Computed values

## GaAl2Sb3 (Cc, monoclinic)
r2SCAN0 results
remark: doubtful: it includes the strain energy of another functional's geometry
energy relative to the Imm2 order: -0.016 meV/atom

## Al3PAs2 (Cc)
PBE+D3 results
remark: doubtful: it includes the strain energy of another functional's geometry
energy relative to the Imm2 order: -0.525 meV/atom

## In2GaN3 (Cm, monoclinic)
SevenNet-l3i5+D3(BJ) (machine-learned potential) results
energy relative to the Imm2 order: 13.11 meV/atom

## Fe3CoB4 (C222, orthorhombic)
DFT-PBE results
remark: doubtful: it includes the strain energy of another functional's geometry
energy relative to the Imm2 order: 10.82 meV/atom